Simulation summary

## beta-Si3N4 (space group P63/m), started as P63/m
PET-MAD-S 1.6 (machine-learned potential) results
relative energy vs. the P31c polymorph: -1.60 meV atom⁻¹

## spinel Sn3N4 (space group Fd-3m)
RPBE results
remark: doubtful: it includes the strain energy of another functional's geometry
relative energy vs. the P31c polymorph: -67.81 meV atom⁻¹